- orthorhombic HAsO2 (Pna21): r²SCAN+rVV10 hole effective mass along the c axis 1.2 m_e, m_h* along a 2.3 m_e, hole effective mass along [010] 3.2 m_e
- rhombohedral LuLaBa3S6 (R-3c): r²SCAN+rVV10 effective hole mass parallel to the ab plane 2.4 m_e, hole effective mass along the c axis 3.4 m_e